{"compound": "fluorinated monoclinic HfO2(-111), with 18.3 F per nm²", "system": "F atom (bonded to Mo; F-Mo 1.81 Å) of intact adsorbed MoF6, coverage 0.76 per nm²", "method": "r2SCAN on r2SCAN+rVV10 geometries", "remark": "the surface is metastable, as it has a lower form; a bond of the surface opens", "Bader effective charge of fluorine in the ground state [e]": -0.51}
{"compound": "4H-SiC", "space_group": "#186", "system": "F on the C site adjacent to Mg on the Si site (FC–MgSi), 4H polytype, charge +1, on the Si site with 4 C at 1.88 to 1.89 Å and the C site with 4 Si at 1.88 to 1.90 Å, atom: F with 3 Si at 1.88 to 2.31 Å and 1 Mg at 2.06 Å, part of the defect", "method": "r2SCAN meta-GGA", "ground-state partial charge on fluorine from Bader analysis [e]": -0.94}